Simulation summary

DFT-r2SCAN gives one impact of a neutral 35 eV Ar atom on rearranged form of amorphous SiO2 with F (incident along the normal, aimed at a point 0.1 Å from the highest Si atom, on a line that passes 0.89 Å from F 0.8 Å above the top and 0.10 Å from Si 0.4 Å below the top, slab at 0 K) (remark: not checked against measurements; one trajectory, not a mean; a learned potential made the glass) a net energy change of the relaxed slab plus any departed species at rest, relative to the pristine slab and the free projectile of 3.96 eV.
r2SCAN+rVV10 on r2SCAN geometries predicts that one impact of a neutral 25 eV Br atom on p(2×2)-reconstructed clean Si(100) with buckled dimers (normal incidence, impact parameter 1.79 Å to a topmost Si and 0.84 Å to a second Si 1.4 Å below the top, T = 0 K) (remark: not checked against measurements; a longer run might end differently; one trajectory, not a mean) has a ΔE_final of the relaxed Br-holding slab and everything that left it, at rest, relative to the untouched slab plus free Br of -1.59 eV.
DFT-r2SCAN gives one impact of a neutral 25 eV Ar atom on GaN(0001), with three Cl for every four top Ga atoms (incident along the normal, on a line that passes 1.42 Å from Cl 1.8 Å above the top and 0.16 Å from Ga 0.1 Å below the top, slab at 0 K) (remark: not checked against measurements; one trajectory, not a mean; too near zero to tell its sign) a net energy change of the relaxed slab plus any departed species at rest, relative to the pristine slab and the free projectile of 0.08 eV.
DFT-r2SCAN gives one impact of a neutral 5 eV Cl atom on clean Mo(110) surface (normal incidence, impact parameter 0.87 Å to a topmost Mo and 0.84 Å to a second Mo 2.1 Å below the top, T = 0 K) (remark: not checked against measurements; one trajectory, not a mean) a ΔE_final of the relaxed Cl-holding slab and everything that left it, at rest, relative to the untouched slab plus free Cl of -4.32 eV.
PBEsol on r2SCAN geometries gives one impact of a neutral 25 eV Kr atom on fluorinated monoclinic HfO2(-111), with 18.3 F per nm² (incident along the normal, aimed at a point 0.1 Å from the highest Hf atom, on a line that passes 0.54 Å from F 1.8 Å above the top and 0.10 Å from Hf at the top, slab at 0 K) (remark: not checked against measurements; one trajectory, not a mean) a net energy change of the relaxed slab plus any departed species at rest, relative to the pristine slab and the free projectile of 1.21 eV.